{"compound": "LuSbO4", "space_group": "P2/c", "method": "GGA-PBEsol", "elastic Debye temperature θ_D [K]": 383.6}
{"compound": "ScTaP2", "space_group": "P4/mmm", "method": "GGA-PBEsol", "elastic Debye temperature θ_D [K]": 440.2}
{"compound": "CsLiSe", "space_group": "P4/nmm", "method": "DFT-LDA", "elastic Debye temperature θ_D [K]": 198.5}
{"compound": "BeZnS2", "space_group": "P-4m2", "method": "GGA-PBEsol", "elastic Debye temperature θ_D [K]": 476.4}